{"compound": "Cu3Ni2W2S11", "space_group": "P3, No. 143", "method": "r²SCAN+rVV10", "density [g/cm³]": 5.34, "E_coh per atom [eV atom⁻¹]": 4.51, "electronic density of states at the Fermi level N(E_F) [per eV per atom]": 0.38}
{"compound": "GeMoO5", "space_group": "Pbcn, No. 60", "method": "r²SCAN+rVV10", "density [g/cm³]": 5.43, "decomposition energy ΔE_d (compound minus competing phases) [meV per atom]": 71, "E_coh per atom [eV atom⁻¹]": 5.41}